crystal & case & method & Si-Sb Wiberg bond order (bond to the leaving group) & intrinsic atomic orbital charge on the central Si [e] & intrinsic atomic orbital charge on the leaving Sb [e] \\
\hline
intermediate in the aqueous oxidation of the Si-Sb bond of SiH2(OH)-SbH2 (a cluster model of antimony-doped silicon) by H2O2 with HCl & 3 further explicit waters, etchant at 1 mol/L, its parts already together, multistep oxidation; at this point: adduct & ωB97M-V/SMD//B3LYP-D4 & 0.97 & 0.81 & 0.21 \\